Computed values

We ran one-shot HSE06 on r2SCAN+rVV10 orbitals and geometries on a vacuum-separated Hf₀.₅Zr₀.₅O₂ (101) slab containing 8 cation planes and constructed from the nonpolar orthorhombic structure (space group Pbcn) (indexing cell: 4.9 × 5.7 × 5.2 Å, cation order: alternating Hf/Zr planes, adsorbates: none) (remark: not checked against measurements; it may have no barrier to the lower form; only metastable; the k-mesh can miss a band edge) and found that its E_ea relative to the bulk conduction-band edge (face with the lower vacuum energy) is 1.63 eV.